the aqueous cleavage of the Si-O bond of Si(CH(CH3)2)(OH)2-OSiH3 (a cluster model of a low-k film or a silane's monolayer) by F⁻ (associative attack at 1 molar etchant, with 3 more water molecules included explicitly) was studied in ωB97M-V/SMD//B3LYP-D4 (remark: this method missed its lab check), where its in vacuo electronic energy contribution to the free energy of activation at 25 °C equals -84.3 kJ/mol, its continuum solvation correction ΔΔG_solv to the free-energy barrier at 25 °C equals 70.4 kJ/mol, its ΔZPE term of the free-energy barrier ΔG‡ at 25 °C equals 18.3 kJ/mol, its thermal enthalpy component of the free energy barrier at 25 °C equals -7.0 kJ/mol and its entropic contribution (−TΔS‡) to the Gibbs free energy of activation at 25 °C equals 73.1 kJ/mol.
The reaction O-H* + Ru(tmm)(CO)3 → O-Ru(CO)3(tmm·H)* (Ru(tmm)(CO)3 = tricarbonyl(trimethylenemethane)ruthenium) at a full inhibitor layer of butylphosphonic acid (bound by BuPO3H2 + OH* → PC4H10O3* + H2O; 3.3 per nm²) on amorphous HfO2 with 6.7×10¹⁴ OH/cm² (slab cell with a surface area of 1.19 nm²) was studied in optB88-vdW//r2SCAN+rVV10 (remark: not checked against measurements; a higher saddle may lie on the way; from a constrained structure, not a true saddle; one patch of a glass that a learned potential made), where its apparent activation energy relative to the separated reactants equals 1.86 eV, its E_TS − E_IS, with the adsorbed state as initial state (IS) equals 2.63 eV and its TS energy on the inhibited surface relative to that on the uninhibited surface, each at its best site equals 1.61 eV.
Within rev-vdW-DF2, CCCCC adsorbed on the Mo(321) surface is found to have a closest C(ads)–Mo(surf) contact of 2.15 Å and a longest intra-adsorbate C-C bond length of 1.50 Å.
the aqueous-phase hydrolysis of the Si-O linkage by H3O⁺ in the Si(CH3)2(OH)-OSi(OH)3 cluster representing a low-κ organosilicate dielectric (associative attack at 1 molar etchant, with 3 more water molecules included explicitly) was studied in ωB97M-V/SMD//B3LYP-D4 (remark: this method missed its lab check; in ωB97M-V/SMD it lies below a neighboring minimum, so is no barrier from that side; probably too high, as the hydronium must stay beside the bond), where its relative Gibbs energy of TS1 (Si-O bond forming and H transfer, 25 °C, separated reactants taken as zero) equals 83.7 kJ/mol.
The v_Mg–H_i complex in B1 MgO (most favourable atomic arrangement for each defect charge) was studied in HSE06 (remark: the supercell may bias an open shell's anisotropy; not checked against measurements), where its min. slope of formation energy vs. (001) biaxial tensile strain across orientational variants of the defect, charge 0 equals -84 meV/%, its upper bound over defect orientations of the formation energy change per unit tensile biaxial strain in the (001) plane, defect charge 0 equals -3 meV/%, its strain derivative of the defect formation energy for uniaxial stress along [110] (tensile strain positive), charge state 0, minimum over defect orientations equals -40 meV/% and its strain derivative of the defect formation energy for uniaxial stress along [110] (tensile strain positive), charge state 0, maximum over defect orientations equals -1 meV/%.
Within ωB97X-D3(BJ), the pre-reactive complex for gas-phase ligand exchange between InCl3 and SiH2Cl2 to form InHCl2 and SiHCl3 (multiplicity: singlet) is found to have a Si–Cl distance (bond formed in the reaction) of 3.69 Å and a Si-Cl MBO (bond formed on reaction) of 0.02.
Within HSE06 on r2SCAN geometries, an O atom (bonded to 1 In and 2 Ga; 3.45 Å from the defect) at interstitial H (charge -1; as H on metal; nearest metals Ga at 1.7 Å, Zn at 1.8 Å, Ga at 3.1 Å, In at 3.4 Å and In at 3.5 Å) in low-density a-InGaZnO4 model with ρ = 4.75 g·cm⁻³ (remark: such values missed their lab check; a learned potential made the glass; usually not the lowest form at this charge) is found to have a C_Q(¹⁷O) of 4.88 MHz.
Within PBEsol on rescaled r2SCAN geometries, the substitutional Ti-P pair (both on Cu sites) in Cu [Fm-3m] (108-site supercell, pair separation 4.45 Å, lattice-site separation 4.37 Å, 2 common host neighbors) (remark: the same calculation in r2SCAN missed its lab check on indium's pairs in Cu and Ag) is found to have an E_bind (> 0 attractive, < 0 repulsive) of 0.016 eV.
The etch step (*NH)3SiF + HCl(g) → (*NH)2SiClF + *NH2 (HCl breaking the Si-N back bond; NH in place of three of the site's O neighbours) on hydroxylated low-cristobalite SiO2(101) with 4.9 non-geminal silanols per nm² (A = 1.63 nm² per surface cell) was studied in ωB97M-V//r2SCAN+rVV10 (remark: r2SCAN+rVV10 missed its lab check on barriers; a higher saddle may lie on the way; the saddle covers only a later part of the step), where its forward activation barrier starting from the adsorbed reactant equals 0.73 eV, its E_TS relative to the separated reactants equals 0.28 eV and its largest cumulative energy rise between any state and a later one on the reaction pathway equals 0.73 eV.
Within harmonic transition-state theory on r2SCAN+rVV10//rev-vdW-DF2, the reaction Ta((CH3)3CN)(NH2)* → Ta((CH3)3CN)(NH)* + H* on N-terminated ε-TaN(10-11) (remark: the same calculation in rev-vdW-DF2 missed its lab check on barriers; the barrier may be too low, as DFT didn't follow the whole path) is found to have a log10 of the forward rate constant in s⁻¹ at 200 °C of 1.1, a log10 of the forward rate constant in s⁻¹ at 300 °C of 3.2, a log10 of the forward rate constant in s⁻¹ at 400 °C of 4.7 and a log₁₀(k_−1/s⁻¹), reverse step, per site with θ = 1 for each reacting adsorbate, T = 300 °C of -3.6.
The reaction N-H* + HfCl4 → N-HfCl3* + HCl at a full inhibitor layer of butyltrihydroxysilane (bound by Si(nBu)(OH)3 + NH2* → SiC4H11O3* + NH3; 3.4 per nm²) on a-Si3N4 surface bearing 4.3 NH2 groups and 4.3 NH groups per nm² (slab cell with a surface area of 1.16 nm²) was studied in HSE06-D3(BJ)//r2SCAN+rVV10 (remark: not checked against measurements; an unconfirmed saddle; its edge-sharing tetrahedra may be unusually reactive; one patch of a glass that a learned potential made; the slab has a lower form), where its apparent activation energy relative to the separated reactants equals 1.25 eV, its E_TS − E_IS, with the adsorbed state as initial state (IS) equals 2.29 eV and its TS energy on the inhibited surface relative to that on the uninhibited surface, each at its best site equals 2.74 eV.
one He atom on free-standing pristine monolayer h-BN was studied in RPBE-D3(0) on r2SCAN+rVV10 geometries (remark: r2SCAN+rVV10 missed its lab check on the few such cases measured), where its energy of physisorption (negative if energetically favourable) equals -0.026 eV.
Ru [P63/mmc] (under uniaxial tension along [2-1-10], all other stress components relaxed) was studied in r2SCAN, where its length of the most stretched Ru–Ru bond at 0% tensile strain equals 2.704 Å, its length of the most stretched Ru–Ru bond at 1% tensile strain equals 2.731 Å, its length of the most stretched Ru–Ru bond at 2.5% tensile strain equals 2.772 Å, its length of the most stretched Ru–Ru bond at 5% tensile strain equals 2.839 Å, its length of the most stretched Ru–Ru bond at 7.5% tensile strain equals 2.907 Å and its length of the most stretched Ru–Ru bond at 10% tensile strain equals 2.975 Å.
an unsupported (001) nanosheet comprising 2 cationic layers of m-Hf0.5Zr0.5O2 (P21/c) (lateral cell dimensions optimized, areas counted as cut, Hf and Zr on alternating atomic planes, nothing adsorbed) was studied in HSE06 on r2SCAN+rVV10 geometries (remark: not checked against measurements; the film left that phase as it relaxed, and what it became depends on the search; the k-mesh can miss a band edge), where its mean ionization potential (IP) of the top and bottom surfaces equals 9.43 eV, its E_vac − E_CBM averaged over both faces equals 2.96 eV and its calculated E_gap (counting any surface states) equals 6.47 eV.
Mg_In in zinc-blende InP [F-43m] (charge state -1) was studied in r2SCAN, where its on-site IFC of Mg (isotropic) equals 6.6 eV/Å².
Within r2SCAN+rVV10, Ti-substituted Pca2₁ ZrO2, 6.25% of cation sites ((111) film, in-plane biaxial strain +1%, a single quasi-random Zr30Ti2O64 configuration) is found to have a cell volume divided by the number of cation sites of 34.01 Å³, an average polar anion displacement relative to the fluorite structure of 0.260 Å and a mean of the two in-plane normal stresses (positive in tension) of 2.6 GPa.
the gas-phase dissociative ionization e⁻ + V(O)Me2 → VMe2 + O⁺ + 2 e⁻ was studied in B2GP-PLYP-D3(BJ)//ωB97X-D3(BJ) (remark: not checked against measurements), where its thermodynamic energy threshold E_thr at 0 K equals 20.48 eV.
Within rev-vdW-DF2, the elementary step CH2NC* → CHNC* + H* on the Si-terminated (011) surface of IrSi (axes b < a < c) is found to have a stretched C-H bond length in the TS geometry (bond breaking) of 1.54 Å, a transition-state imaginary-mode wavenumber with immobile slab atoms, sign dropped of 777 cm^-1, a q_ads(TS), net Bader charge of -0.88 e and a zero-point energy correction to the forward activation energy of -0.17 eV.
Within r2SCAN+rVV10 with HSE06 band edges, Cr_Al in ordered In0.75Al0.25As [P-43m] (alloy with ordered site occupancies) (remark: spin-orbit coupling matters here, and is left out; less sure for a partly filled d or f shell; this method missed its lab check) is found to have a trap level E_t − E_v (+/0) of 0.42 eV, a donor ionization energy (+/0) of 0.62 eV, an acceptor ionization energy (0/-) of 0.90 eV and a trap depth E_c − E_t (0/-) of 0.14 eV.
the 180° domain wall on (100) in polar orthorhombic (Pca21) Hf0.5Zr0.5O2 (with the tetragonal pattern reversed and the polar layers in register, cations ordered in planes that alternate along a) was studied in r2SCAN+rVV10, where its l_av(Zr), domain interior equals 2.159 Å, its l_av(Hf), domain interior equals 2.144 Å, its average bond length of Hf at the domain wall equals 2.144 Å, its average bond length of Zr at the domain wall equals 2.184 Å, its mean zirconium bond length at the transition state of the moving domain wall equals 2.163 Å and its mean hafnium bond length at the transition state of the moving domain wall equals 2.143 Å.
Within r2SCAN+rVV10, the 180° domain wall on (110) in tetragonal BaTiO3 (at -1.5% biaxial strain across the polar axis) is found to have a l_av(Ba), domain interior of 2.825 Å, a l_av(Ti), domain interior of 2.001 Å, an average bond length of Ba at the domain wall of 2.824 Å, an average bond length of Ti at the domain wall of 2.000 Å, a mean barium bond length at the transition state of the moving domain wall of 2.823 Å and a mean titanium bond length at the transition state of the moving domain wall of 1.998 Å.
Within PBE0-D3(BJ)/SMD//B3LYP-D4, the aqueous cleavage of the Si-C bond of SiF-CH2 at a corner of the cage Si4(CH2)6, whose other corners bear H (a cluster model of SiC) by water (+3 explicit H2O, pure H2O, associative) (remark: this method missed its lab check) is found to have a ΔG_RC relative to isolated reactants (T = 25 °C) of 20.5 kJ/mol, a relative Gibbs energy of TS1 (Si-O formation, 25 °C, separated reactants taken as zero) of 127.1 kJ/mol, a Gibbs energy change from the separated reactants to the first intermediate (adduct) at 25 °C of 119.1 kJ/mol, a Gibbs free energy change from the separated reactants to the second intermediate, an adduct, at 25 °C of 149.3 kJ/mol, a Gibbs energy of the third transition state relative to the separated reactants (Si-C breaks and H transfer, 25 °C) of 187.4 kJ/mol and a ΔG of the product complex vs. separated reactants (25 °C) of -51.4 kJ/mol.
Within HSE06 (relaxed in HSE06) + transition-state theory with r2SCAN prefactors, hydrogen interstitial (H_i) in a-In-Ga-Zn-O with In:Ga:Zn = 4:2:3 (averaged over samples) (remark: a learned potential made the glass; the activation energy is too high, to judge by measurements) is found to have a log10 defect diffusivity (cm²/s), 100 °C, E_F at conduction band minimum, trapping at q = -1 of -20.1, a log10 defect diffusivity (cm²/s), 200 °C, E_F at conduction band minimum, trapping at q = -1 of -15.9, a log10 defect diffusivity (cm²/s), 300 °C, E_F at conduction band minimum, trapping at q = -1 of -13.2 and a log10 defect diffusivity (cm²/s), 400 °C, E_F at conduction band minimum, trapping at q = -1 of -11.4.
the Ru monomer at an A step (square microfacet) on Co(0001) was studied in transition-state theory on RPBE (remark: the same calculation in r2SCAN+rVV10 missed its lab check on barriers), where its downhill hop rate across the step edge, per path, 25 °C equals 0.57 s⁻¹, its downhill hop rate across the step edge, per path, 100 °C equals 190 s⁻¹, its downhill hop rate across the step edge, per path, 250 °C equals 140000 s⁻¹ and its downhill hop rate across the step edge, per path, 400 °C equals 5.3e+06 s⁻¹.